[DFT (r2SCAN)] interstitial Sb in amorphous AlN, charge +1, mean over cells' lowest sites (remark: this method missed its lab check; a learned potential made the glass): dNN of Sb = 2.12 angstrom